Calculated properties

According to PET-OMat-S (machine-learned potential), a neutral Ta vacancy (next to 6 Mo and 8 Ta) in Ta3Mo2 (space group R-3m) (35-atom cell, Ta-rich) has a defect formation energy of 4.47 eV.